Computed values

2-atom Fe cluster on clean W2N(001) in the tetragonal β-Mo2N structure type, minimum-energy geometry found, adsorbate–surface reaction allowed / GGA-PBEsol (remark: the same calculation in r2SCAN+rVV10 missed its lab check; it reacts with the surface, and a lower structure may well be missing; its magnetic state differs between methods; the surface is metastable, as it has a lower form) / energy gain per atom on clustering of isolated adatoms (positive if clustering is favorable): -0.08 eV / formation energy per metal atom (reference: bulk metal): 0.03 eV / Eb = (E_slab + n E_atom − E_cluster/slab)/n: 5.62 eV
Co_4 cluster on the clean IrO2(110) surface, lowest-energy isomer identified, without surface reaction / RPBE (remark: the same calculation in r2SCAN+rVV10 missed its lab check; may include a change of the surface itself; the thin slab distorts) / energy gain per atom on clustering of isolated adatoms (positive if clustering is favorable): 0.52 eV
a 6-atom Re cluster on monolayer MoSe2, lowest form found, unreacted with the surface / r2SCAN+rVV10 (remark: this method missed its lab check; rests on an intact structure that is metastable against reacting with the surface) / energy gain per atom on clustering of isolated adatoms (positive if clustering is favorable): 3.38 eV / detachment energy of one atom to an isolated adatom: 5.46 eV / E_frag (4 + 2 atoms, fragments adsorbed): 6.64 eV / E_frag (3 + 3 atoms, fragments adsorbed): 6.98 eV
Mn ad-cluster of 5 atoms on Ta(110), lowest-energy isomer identified, without surface reaction / r2SCAN+rVV10 (remark: this method missed its lab check; its magnetic state differs between methods) / energy gain per atom on clustering of isolated adatoms (positive if clustering is favorable): 0.10 eV / detachment energy of one atom to an isolated adatom: 0.17 eV / Eb = (E_slab + n E_atom − E_cluster/slab)/n: 3.55 eV / E_frag (3 + 2 atoms, fragments adsorbed): 0.26 eV
supported Mn_6 cluster on the θ-TaN(0001) surface with a complete NH layer in the next N positions, lowest-energy isomer identified, without surface reaction / GGA-PBEsol (remark: the same calculation in r2SCAN+rVV10 missed its lab check; a larger cell may hold a lower, longer shape; rests on an intact structure that is metastable against reacting with the surface; its magnetic state differs between methods; an idealized termination) / energy gain per atom on clustering of isolated adatoms (positive if clustering is favorable): -0.14 eV / detachment energy of one atom to an isolated adatom: -0.08 eV / Eb = (E_slab + n E_atom − E_cluster/slab)/n: 2.85 eV / E_frag (4 + 2 atoms, fragments adsorbed): -0.53 eV / E_frag (3 + 3 atoms, fragments adsorbed): -1.57 eV
Fe ad-cluster of 4 atoms on Pt(111), lowest-energy isomer identified, without surface reaction / r2SCAN+rVV10 (remark: this method missed its lab check; includes a change of the slab's own moment; the program warned about an electronic state) / energy gain per atom on clustering of isolated adatoms (positive if clustering is favorable): -0.04 eV / detachment energy of one atom to an isolated adatom: -0.08 eV / formation energy per metal atom (reference: bulk metal): 0.25 eV / Eb = (E_slab + n E_atom − E_cluster/slab)/n: 4.64 eV / E_frag (2 + 2 atoms, fragments adsorbed): 0.09 eV
Mn_4/WC(0001)-W (clean surface, W-terminated), lowest-energy isomer identified, without surface reaction / r2SCAN+rVV10 (remark: this method missed its lab check) / energy gain per atom on clustering of isolated adatoms (positive if clustering is favorable): 0.28 eV / detachment energy of one atom to an isolated adatom: 0.28 eV / Eb = (E_slab + n E_atom − E_cluster/slab)/n: 3.34 eV / E_frag (2 + 2 atoms, fragments adsorbed): 0.80 eV
supported Co4 cluster on SiO2(101) in the α-cristobalite phase, terminated with 4.9 Si-H groups/nm², lowest-energy isomer identified, without surface reaction / HSE06+D3(BJ)//r2SCAN+rVV10 (remark: the same calculation in r2SCAN+rVV10 missed its lab check; rests on an intact structure that is metastable against reacting with the surface) / energy gain per atom on clustering of isolated adatoms (positive if clustering is favorable): 1.48 eV / Eb = (E_slab + n E_atom − E_cluster/slab)/n: 1.55 eV / E_frag (2 + 2 atoms, fragments adsorbed): 2.21 eV
Co_3 cluster on the clean m-ZrO2(-111) surface, lowest-energy isomer identified, without surface reaction / rev-vdW-DF2 (remark: the same calculation in r2SCAN+rVV10 missed its lab check; rests on an intact structure that is metastable against reacting with the surface) / energy gain per atom on clustering of isolated adatoms (positive if clustering is favorable): 1.30 eV / detachment energy of one atom to an isolated adatom: 2.04 eV
a 5-atom W cluster on monolayer WS2, lowest form found, unreacted with the surface / rev-vdW-DF2 (remark: the same calculation in r2SCAN+rVV10 missed its lab check; the intact adatom is only metastable; rests on an intact structure that is metastable against reacting with the surface) / energy gain per atom on clustering of isolated adatoms (positive if clustering is favorable): 3.65 eV / detachment energy of one atom to an isolated adatom: 4.37 eV
Sn_4 on Mo(110)-(2×1)-O (0.5 ML, threefold hollow sites), lowest-energy isomer identified, without surface reaction / RPBE (remark: the same calculation in r2SCAN+rVV10 missed its lab check; a larger cell may hold a lower, longer shape) / energy gain per atom on clustering of isolated adatoms (positive if clustering is favorable): -0.15 eV / detachment energy of one atom to an isolated adatom: -0.42 eV / Eb = (E_slab + n E_atom − E_cluster/slab)/n: 2.66 eV / E_frag (2 + 2 atoms, fragments adsorbed): -0.52 eV
3-atom Ag cluster on the β-Si3N4(10-10) surface terminated by 4.5 NH2 and 4.5 NH per nm², lowest-energy isomer identified, without surface reaction / GGA-PBEsol (remark: the same calculation in r2SCAN+rVV10 missed its lab check) / energy gain per atom on clustering of isolated adatoms (positive if clustering is favorable): 1.17 eV / formation energy per metal atom (reference: bulk metal): 1.37 eV / Eb = (E_slab + n E_atom − E_cluster/slab)/n: 1.72 eV
a 3-atom Sn cluster on Ag(111), lowest form found, unreacted with the surface / RPBE (remark: the same calculation in r2SCAN+rVV10 missed its lab check) / energy gain per atom on clustering of isolated adatoms (positive if clustering is favorable): 0.53 eV / detachment energy of one atom to an isolated adatom: 0.89 eV / Eb = (E_slab + n E_atom − E_cluster/slab)/n: 2.78 eV
cluster of 4 W atoms on graphene, lowest-energy isomer identified, without surface reaction / rev-vdW-DF2 (remark: the same calculation in r2SCAN+rVV10 missed its lab check) / energy gain per atom on clustering of isolated adatoms (positive if clustering is favorable): 4.00 eV / detachment energy of one atom to an isolated adatom: 5.76 eV / formation energy per metal atom (reference: bulk metal): 4.03 eV / Eb = (E_slab + n E_atom − E_cluster/slab)/n: 4.70 eV / E_frag (2 + 2 atoms, fragments adsorbed): 5.98 eV
Nb_5/1T-HfS2 (monolayer), lowest-energy isomer identified, without surface reaction / rev-vdW-DF2 (remark: the same calculation in r2SCAN+rVV10 missed its lab check) / energy gain per atom on clustering of isolated adatoms (positive if clustering is favorable): 0.34 eV / formation energy per metal atom (reference: bulk metal): 1.78 eV
a 4-atom Sn cluster on Ru(0001), with a full layer of H in fcc hollows, lowest form found, unreacted with the surface / RPBE (remark: the same calculation in r2SCAN+rVV10 missed its lab check; includes the adatoms' reaction with the surface's H) / energy gain per atom on clustering of isolated adatoms (positive if clustering is favorable): 0.01 eV / detachment energy of one atom to an isolated adatom: 0.04 eV